{"compound": "Ti3CrTe8", "space_group": "R-3m", "system": "neutral Te vacancy (VTe) (next to 1 Cr and 2 Ti), supercell size: 24 atoms", "method": "PBEsol+DMFT", "largest long-lived d-shell local moment in the paramagnetic state [μB]": 3.951, "largest equal-time local magnetic moment of any d shell [μB]": 4.087}
{"compound": "InPd4Sb3", "space_group": "Imm2", "method": "PBEsol", "enthalpy of formation [eV per atom]": -0.5}
{"compound": "Ba2MgGa4Al3", "space_group": "P-4m2", "system": "neutral antisite Mg on the Ba sublattice (MgBa), 30-atom simulation cell, with respect to the elemental phases", "method": "PBEsol", "formation energy E_f [eV]": 2.4}
{"compound": "Y4CTe2", "space_group": "C2/m", "system": "(001) surface plane, t_film = 14.6 Å", "method": "r2SCAN", "mean distance to the closest neighbouring atom [Å]": 2.631, "separation of the film's two opposite outermost atomic planes [Å]": 12.16, "minimum atomic pair distance r_min [Å]": 2.327}
{"compound": "GaAlS3", "space_group": "P1", "system": "neutral Al interstitial, 30-atom cell, from the pure elements", "method": "SCAN", "remark": "doubtful: it includes the strain energy of another functional's geometry", "formation energy E_f [eV]": 1.0}
{"compound": "SrScAgSeTe2", "space_group": "Cmcm", "system": "(010) surface plane, t_film = 14.1 Å", "method": "r2SCAN+D3(BJ)-ATM", "computed smallest valence-to-conduction band gap at the same k-point [eV]": 1.109}
{"compound": "KLiZnTe2", "space_group": "C2/m", "system": "(100) surface, 12.0 Å film", "method": "PBEsol", "mean distance to the closest neighbouring atom [Å]": 2.796, "separation of the film's two opposite outermost atomic planes [Å]": 10.38, "minimum atomic pair distance r_min [Å]": 2.564}
{"compound": "Ti8HfVGe6", "space_group": "I-42m", "method": "PBEsol", "enthalpy of formation [eV per atom]": -0.7}
{"compound": "BiTeSe4", "space_group": "P2/m", "method": "optB86b-vdW", "DOS near E_F (about ±0.2 eV) [states/eV per atom]": 0.512}
{"compound": "3R-copper gallium oxide", "system": "Al at the Ga position (AlGa), Al doping level: 25%", "method": "HSE06", "a-axis lattice constant [Å]": 2.954, "lattice parameter c [Å]": 17.12, "average of the 6 shortest interatomic distances from the doping site [Å]": 1.928, "relative variation of the volume per atom [%]": -2.374}
{"compound": "Mg2HfO4", "space_group": "C2/m", "system": "(100) surface plane, t_film = 15.8 Å", "method": "PBEsol", "CBM depth below vacuum [eV]": 2.4}
{"compound": "BaTa2O6", "space_group": "C2/m", "method": "HSE06", "a-axis lattice constant [Å]": 9.992, "cell length b [Å]": 3.902, "lattice parameter c [Å]": 7.880}
{"compound": "BaMgAg", "space_group": "Pnma", "method": "HSE06", "remark": "doubtful: it includes the strain energy of another functional's geometry", "enthalpy of formation [eV per atom]": -0.2}
{"compound": "Hf2Ni3CuAl2", "space_group": "P3m1", "method": "PET-OMat-S (machine-learned potential)", "stiffness matrix element C44 [GPa]": 59.32, "ν_H": 0.306, "polycrystalline longitudinal elastic wave velocity v_l [km/s]": 5.002, "aggregate shear-wave velocity V_S [km/s]": 2.642, "Θ_D (elastic) [K]": 359.8}
{"compound": "In3Ga5P6As2", "space_group": "R3m", "system": "neutral In vacancy (VIn) (site 1 of 3), supercell size: 48 atoms", "method": "LDA", "computed ε(lowest unoccupied) − ε(highest occupied) [eV]": 0.000}
{"compound": "In3Ga3PSb5", "space_group": "Pmm2", "method": "r2SCAN", "DOS near E_F (about ±0.4 eV) [states/eV per atom]": 0.039}